## the second transition state in the aqueous cleavage of the Sc-O bond of Sc(OH)2(H2O)-OSc(OH)2(H2O) (a cluster model of Sc2O3) by H2O2 (keeping its O-O bond), 3 further explicit waters, etchant at 1 mol/L, a path on which the metal first binds the new group; at this point: H transfer
ωB97M-V/SMD//B3LYP-D4 results
Wiberg index of the scissile Sc–O bond to the leaving group: 0.49
IAO atomic charge on the departing O atom: -0.82 e

## a parallel bilayer of GaS sliding from AbbA BccB to AbbA CaaC stacking, under a vertical pressure of 4 GPa, sites lettered from the bottom, anions in capitals
optB86b-vdW results
remark: not checked against measurements
FK-model line energy of a shear stacking boundary: 1.223 eV/nm
energy per unit length of a tensile strain soliton (FK model): 1.974 eV/nm
Frenkel–Kontorova width of a tensile-type domain wall: 3.87 nm